First-principles data

[hybrid DFT (HSE06)] ZnRuLa, film, in (10-10) orientation,, thickness ≈ 12 Å, indices referred to the ordered cell, Y substituted for the outermost La: computed band gap = 0.00 eV